DFT results

the gas-phase dissociation GaF3(thf) → GaF2(thf) + F, thf: tetrahydrofuran by r²SCAN-D4//ωB97X-D3(BJ) (remark: not checked against measurements) → bond dissociation energy at 0 K 5.51 eV
cleavage of the BF3–H2O bond in gas-phase BF3(OH2) by r²SCAN-D4//ωB97X-D3(BJ) (remark: not checked against measurements) → bond dissociation energy at 0 K 0.35 eV
splitting of a free WCl5 molecule into neutral WCl4 and Cl fragments by PBE0-D3(BJ)//ωB97X-D3(BJ) (remark: not checked against measurements) → bond dissociation energy at 0 K 2.78 eV
gas-phase dissociation TiCl4(SMe2) → TiCl3(SMe2) + Cl by PBE0-D3(BJ)//ωB97X-D3(BJ) (remark: not checked against measurements) → bond dissociation energy at 0 K 3.21 eV
splitting of a free MoCl6 molecule into neutral MoCl5 and Cl fragments by PBE0-D3(BJ)//ωB97X-D3(BJ) (remark: not checked against measurements) → bond dissociation energy at 0 K 1.31 eV
gas-phase dissociation P(vinyl)3 → P(vinyl)2 + C2H3 by B2GP-PLYP-D3(BJ)//ωB97X-D3(BJ) (remark: not checked against measurements) → bond dissociation energy at 0 K 3.16 eV
reaction CF(g) → C(g) + F(g) by ωB97M-V//ωB97X-D3(BJ) (remark: not checked against measurements) → bond dissociation energy at 0 K 5.74 eV
the gas-phase dissociation AuCl(C2H4) → AuCl + C2H4 by PBE0-D3(BJ)//ωB97X-D3(BJ) (remark: not checked against measurements) → bond dissociation energy at 0 K 2.17 eV